{"compound": "cubic AgBC4N4 (silver tetracyanoborate)", "space_group": "P-43m", "system": "As(N) center, substitution level 1/16", "method": "PET-OMat-S+D3(BJ) (machine-learned potential)", "substitution energy E_sub [eV]": 2.73}
{"compound": "orthorhombic ordered Ga0.8Al0.2N", "space_group": "Imm2", "system": "O(N) center (next to 4 Ga), substitution level 1/25", "method": "PBEsol+D3", "remark": "doubtful: it includes the strain energy of another functional's geometry", "substitution energy E_sub [eV]": -0.40}
{"compound": "TaMo3Ge4Si4", "space_group": "Pm", "system": "Ga substituting for Si (next to 3 Ge, 3 Mo, 2 Si and 2 Ta), 1 in 8", "method": "PBEsol", "substitution energy E_sub [eV]": 0.90}
{"compound": "hexagonal Mg2Ga intermetallic", "space_group": "P-62m", "system": "Ca(Mg) center (13-fold site), substitution level 1/18", "method": "PET-OMat-S (machine-learned potential)", "substitution energy E_sub [eV]": -0.51}